DFT results

With LDA, we obtain for KTiS2 (space group R3m) a D(E) averaged from about 0.2 eV below to about 0.2 eV above E_F of 0.748 states/eV per atom and an average band velocity magnitude at E_F of 2.595 10⁵ m/s.

Calculations on P substituting for S (site 1 of 3) in La3MnGaS7 (space group P63) (1 in 14) with PBEsol (remark: not the ground state) yield a computed largest E_g near the Fermi energy of 0.205 eV.

Calculations on the Ca-Mg-In-Ga compound Ca3Mg3In2Ga (space group P-62m, #189) with r2SCAN+D3(BJ)-ATM yield an average volume per atom of 25.9 Å^3/atom.

Calculations on a sheet of niobium selenide (Nb2Se) (space group P4/nmm, #129) (3-layer) with r2SCAN yield a workfunction of 4.01 eV.